According to HSE, RbMnPaN3 in P21/m has a theoretical E_gap of 2.49 eV.
At the HSE level, C14H10Br2CoN2S2 in P2/c shows a theoretical E_gap of 3.90 eV.
According to GW (G0W0@r2SCAN), Cs2HgO2 in I4/mmm has a theoretical E_gap of 4.22 eV.
At the r²SCAN level, Ta3W2Fe in P4/mmm shows a theoretical E_gap of 0.00 eV.
At the HSE level, Hf2TiTe6 in #12 shows a theoretical E_gap of 0.00 eV.
According to HSE, Cu3AsSeS3 in #8 has a theoretical E_gap of 0.40 eV.
According to r²SCAN, MgPoO3 in #62 has a theoretical E_gap of 3.57 eV.
According to r²SCAN, YPt2O6 in #162 has a theoretical E_gap of 0.00 eV.
At the r²SCAN level, Ho4Si2O7S3 in #141 (remark: 4f levels left out) shows a theoretical E_gap of 3.07 eV.
According to HSE, Ag4OF3 in #12 has a theoretical E_gap of 0.00 eV.
At the HSE level, Cs2NpBr5Cl in #107 shows a theoretical E_gap of 3.27 eV.
At the r²SCAN level, Sr2PdAgIn4 in Amm2 shows a theoretical E_gap of 0.00 eV.
According to r²SCAN, Li8Be5(BO3)6 in #2 has a theoretical E_gap of 6.47 eV.
At the HSE level, Sc5SbTe4 in #87 shows a theoretical E_gap of 0.00 eV.
At the HSE level, SrSeO3 (strontium selenite) in #11 shows a theoretical E_gap of 5.15 eV.
At the HSE level, La2P3N7 in C2/c shows a theoretical E_gap of 3.96 eV.